First-principles data

Within r2SCAN+rVV10, the etch step (*Ge)GeI3 → *GeI + GeI2(g) (GeI2 leaving) on H-Ge(111) surface with each top Ge atom singly terminated (computational cell spanning 1.25 nm² in the surface plane) is found to have a newly formed Ge–I bond distance in the product state of 2.57 Å.